Simulation summary

HSE06 hybrid DFT run on TlNa2KBrCl3 (space group Pm, monoclinic), (001) in-plane biaxial strain of -3% finished: distance from Br to its farthest first-shell neighbor = 3.235 angstrom, strain perpendicular to the (001) plane = 2.600 %